Computed values

PET-OMat-S+D3(BJ) (machine-learned potential) gives a two-dimensional (2D) nanosheet of WSeTe (bilayer, one layer rotated by 180°, Te directly above Se) a binding energy per unit area between the two layers of 0.392 J/m^2.